DFT results

Compound  Space group  System  Method  Remark  Fermi contact hyperfine coupling of ³⁹K [MHz]  b for ³⁹K (A∥ = a + 2b) [MHz]
α-quartz SiO2  P3221  Ga on Si's site next to interstitial K, charge +1, spin 1/2, about C1 symmetry, nucleus: K with 8 O at 2.42 to 3.07 Å, part of the defect, 3.27 Å from the atom with the most spin  HSE06  HSE06, which gave the structure, may spread the hole too far; the isotropic part lacks core polarization  -0.21  0.06